DFT-r2SCAN predicts that a Ru3RhPt2(11-20) slab (P3m1) (slab thickness = 5.4 Å) has a surface formation energy of 2.87 J/m2.
MEAM (force field) predicts that the (10-11) surface of NiCu (R-3m) (4.3 Å film) has a surface formation energy of 1.51 J/m2.
DFT (LDA) predicts that the (110) surface of HfZrAg (P4/mmm) (9.0 Å film) (remark: doubtful: it includes the strain energy of another functional's geometry) has a surface formation energy of 2.15 J/m2.
r²SCAN+SOC predicts that a Ta5Rh(010) slab (Cmmm) (slab thickness = 20.3 Å) (remark: doubtful: it includes the strain energy of another functional's geometry) has a surface formation energy of 3.00 J/m2.